- Ni(CH<sub>2</sub>CHCH<sub>2</sub>)<sub>2</sub>(a) → Ni(CH<sub>2</sub>CHCH<sub>2</sub>)(a) + CH<sub>2</sub>CHCH<sub>2</sub>(a) at the Al-terminated Ni<sub>2</sub>Al<sub>3</sub>(10-11) surface: rev-vdW-DF2 length of the breaking Ni-C bond in the transition state 2.78 Å, imaginary frequency of the transition state (magnitude, rigid slab) 66 1/cm, net adsorbate charge at the transition state from Bader analysis -2.70 e, zero-point energy correction to the forward activation energy 0.00 eV